Computed values

Crystal, Symmetry, Case, Method, Remark, Result
Sn3CdO4, P4mm, -, LAK, doubtful: it includes the strain energy of another functional's geometry, energy of formation -1.33 eV/atom
WNbSe4, -, "two-dimensional (2D) nanosheet, both in-plane lattice constants changed by +1.5%", GGA-PBEsol, -, work function 5.44 eV
YSc2Ga2N5, Imm2, -1.6% uniaxial strain along [001], DFT-LDA, -, "hole mass (harmonic mean over directions) 0.445 m_e; energy relative to the unstrained cell 3.065 meV/atom; uniaxial stress, positive in tension -5.706 GPa"
ZrTiO4, P21/m, -, GGA-PBEsol, -, shortest distance from Zr to its first shell of neighbours 2.008 Å; longest distance from Zr to its first shell of neighbours 2.496 Å